Computed values

Crystal; Symmetry; Case; Theory; Remark; Result
MgCuPBr; P4/mmm; -; PET-OMat-S (machine-learned potential); doubtful: the cell is unstable against strain in DFT; "elastic stiffness constant C11 63.16 GPa; elastic stiffness constant C12 89.67 GPa; elastic stiffness constant C13 42.33 GPa; elastic stiffness constant C33 138.4 GPa; elastic stiffness constant C44 30.00 GPa"
CoZnOTe; R3m; -; SevenNet-l3i5 (machine-learned potential); -; "elastic stiffness constant C11 127.2 GPa; elastic stiffness constant C12 79.99 GPa; elastic stiffness constant C13 83.48 GPa; elastic stiffness constant C33 167.1 GPa; elastic stiffness constant C44 4.21 GPa"
In2 O2 Te1; I4/mmm, #139; -; MACE-MPA-0 (machine-learned potential); -; "elastic stiffness constant C11 128.8 GPa; elastic stiffness constant C12 83.95 GPa; elastic stiffness constant C13 34.18 GPa; elastic stiffness constant C33 77.95 GPa; elastic stiffness constant C44 -1.06 GPa"
C12 Cd1 Mg1; P6/mmm, #191; -; PET-OMAD-S (machine-learned potential); -; "elastic stiffness constant C11 640.7 GPa; elastic stiffness constant C12 129.4 GPa; elastic stiffness constant C13 -52.85 GPa; elastic stiffness constant C33 201.5 GPa; elastic stiffness constant C44 -2.27 GPa"
fluorite hafnium dioxide; -; -; PBE; doubtful; elastic stiffness constant C11 555.5 GPa
Cd1 Ge1 Se2; I4/mcm, #140; -; LDA; doubtful: it relaxed to a cell whose proportions differ from the given one's by over 8%; "elastic stiffness constant C11 -32.32 GPa; elastic stiffness constant C12 95.17 GPa; elastic stiffness constant C13 40.80 GPa; elastic stiffness constant C33 99.66 GPa; elastic stiffness constant C44 3.75 GPa"
Ag1 Al2 Cu5; R-3m, #166; -; EAM (force field); -; "elastic stiffness constant C11 170.7 GPa; elastic stiffness constant C12 94.06 GPa; elastic stiffness constant C13 71.18 GPa; elastic stiffness constant C33 181.3 GPa; elastic stiffness constant C44 15.32 GPa"
O4 Ti1 V1; I-4m2, #119; -; CHGNet 0.3.0 (machine-learned potential); -; "elastic stiffness constant C11 182.6 GPa; elastic stiffness constant C12 213.1 GPa; elastic stiffness constant C13 119.1 GPa; elastic stiffness constant C33 155.3 GPa; elastic stiffness constant C44 27.90 GPa"
Cd2 O6 Si1 Zr1; Fm-3m, #225; -; MACE-MPA-0 (machine-learned potential); -; "elastic stiffness constant C11 291.8 GPa; elastic stiffness constant C12 126.3 GPa; elastic stiffness constant C44 -15.91 GPa"
bcc titanium; -; -; optB86b-vdW; doubtful: the cell is unstable against strain in DFT; "elastic stiffness constant C11 99.75 GPa; elastic stiffness constant C12 118.5 GPa; elastic stiffness constant C44 38.29 GPa"
fluorite titania; Fm-3m, #225; -; PBE; doubtful; elastic stiffness constant C11 590.6 GPa
bcc gold; -; -; CHGNet 0.3.0 (machine-learned potential); -; "elastic stiffness constant C11 122.5 GPa; elastic stiffness constant C12 130.1 GPa; elastic stiffness constant C44 0.53 GPa"
AsBN2; R3m; -; LDA; doubtful: the cell is unstable against strain in DFT; "elastic stiffness constant C11 520.4 GPa; elastic stiffness constant C12 98.46 GPa; elastic stiffness constant C13 3.32 GPa; elastic stiffness constant C33 27.05 GPa; elastic stiffness constant C44 -15.13 GPa"
Co1 Ru1 Si4; I4₁/amd, #141; -; MACE-MPA-0 (machine-learned potential); -; "elastic stiffness constant C11 -1526 GPa; elastic stiffness constant C12 1889 GPa; elastic stiffness constant C13 162.0 GPa; elastic stiffness constant C33 195.0 GPa; elastic stiffness constant C44 29.34 GPa"
In1 S3 Ti2; P-3m1, #164; -; PET-OMat-S (machine-learned potential); -; "elastic stiffness constant C11 100.9 GPa; elastic stiffness constant C12 30.51 GPa; elastic stiffness constant C13 23.10 GPa; elastic stiffness constant C33 46.55 GPa; elastic stiffness constant C44 -8.19 GPa"
B1 N5 Sc4; R-3m, #166; -; MACE-MPA-0 (machine-learned potential); -; "elastic stiffness constant C11 307.5 GPa; elastic stiffness constant C12 227.1 GPa; elastic stiffness constant C13 103.9 GPa; elastic stiffness constant C33 439.6 GPa; elastic stiffness constant C44 102.0 GPa"
Ag1 Sn2; Fm-3m, #225; -; LDA; -; "elastic stiffness constant C11 97.80 GPa; elastic stiffness constant C12 63.48 GPa; elastic stiffness constant C44 -1.28 GPa"
Cu1 Ta1; P-6m2, #187; -; EAM (force field); -; "elastic stiffness constant C11 75.78 GPa; elastic stiffness constant C12 251.7 GPa; elastic stiffness constant C13 53.78 GPa; elastic stiffness constant C33 243.8 GPa; elastic stiffness constant C44 27.80 GPa"
Au2 Cd1 Sn1; F-43m, #216; -; PET-OMat-S (machine-learned potential); -; "elastic stiffness constant C11 61.78 GPa; elastic stiffness constant C12 83.06 GPa; elastic stiffness constant C44 1.72 GPa"
AuInO2; P3m1; -; MACE-MPA-0 (machine-learned potential); -; "elastic stiffness constant C11 99.64 GPa; elastic stiffness constant C12 95.87 GPa; elastic stiffness constant C13 27.64 GPa; elastic stiffness constant C33 39.02 GPa; elastic stiffness constant C44 -1.04 GPa"
Fe1 Ni3 Si2; P-3m1, #164; -; SevenNet-0 (machine-learned potential); -; "elastic stiffness constant C11 229.6 GPa; elastic stiffness constant C12 192.7 GPa; elastic stiffness constant C13 96.77 GPa; elastic stiffness constant C33 311.6 GPa; elastic stiffness constant C44 31.55 GPa"
SnO2; P42/nmc; on the lattice of ZrO2; MACE-MPA-0 (machine-learned potential); -; "elastic stiffness constant C11 235.7 GPa; elastic stiffness constant C12 214.9 GPa; elastic stiffness constant C13 46.87 GPa; elastic stiffness constant C33 214.5 GPa; elastic stiffness constant C44 -19.40 GPa"
K1 Nb1 Se3; R3m, #160; -; MACE-MPA-0+D3(BJ) (machine-learned potential); doubtful: the cell is unstable against strain in DFT; "elastic stiffness constant C11 52.36 GPa; elastic stiffness constant C12 38.27 GPa; elastic stiffness constant C13 28.74 GPa; elastic stiffness constant C33 53.09 GPa; elastic stiffness constant C44 -0.01 GPa"
Al3 Cu2 Ni1; P-3m1, #164; -; EAM (force field); -; "elastic stiffness constant C11 116.5 GPa; elastic stiffness constant C12 51.84 GPa; elastic stiffness constant C13 31.19 GPa; elastic stiffness constant C33 136.5 GPa; elastic stiffness constant C44 11.98 GPa"